Simulation summary

wurtzite AlN [P63mc], +2.4% shear strain between [0001] and [11-20] by HSE06@PBE -> calculated Eg 5.59 eV; vs measured: unstrained AlN (wurtzite, P63mc): band gap = 6.3 eV (298 K)
Ag2HfSb4Sr [P4mm, tetragonal], P = 2 GPa by DFT (PBE) -> calculated Eg 0.00 eV
Hf2InKSe6 [Amm2, orthorhombic], P = 2 GPa by DFT (PBEsol) -> calculated Eg 0.00 eV
NiAs-type MnSe, +2% biaxial strain in (0001), no Poisson relaxation by PBE0 -> calculated Eg 2.70 eV; vs measured: unstrained MnSe (NaCl type, Fm-3m): band gap = 2.5 eV